Calculated properties

Crystal & System & Functional & Remark & Result \\
\hline
V_O with 2 added H near the a-HfO$_2$/a-SiO$_2$ interface & 2.0 Å into the a-HfO$_2$ from interface 1 & TASK & one site in one model; the same calculation in HSE06 missed its lab check & Fermi level above the amorphous HfO$_2$ VBM at which charge states +2 and 0 have equal formation energy 3.21 eV \\
an O vacancy near the interface of amorphous HfO2 on amorphous Al2O3 & 1.9 Å into the amorphous HfO2 from interface 1 & DFT-r2SCAN & one site in one model; a metastable level in HSE06; the glass itself may hold the carrier; the same calculation in HSE06 missed its lab check & Fermi level above the amorphous HfO$_2$ VBM at which charge states 0 and -1 have equal formation energy 3.51 eV; Fermi level above the amorphous HfO$_2$ VBM at which charge states -1 and -2 have equal formation energy 3.74 eV \\